First-principles data

Calculations on Ba2Pd2Si3Ge3 (space group C2) with DFT (LDA) (remark: doubtful: it includes the strain energy of another functional's geometry) yield an alloy formation enthalpy from the I4mm parent compounds BaPdSi3 and BaPdGe3 of 6.075 meV atom⁻¹.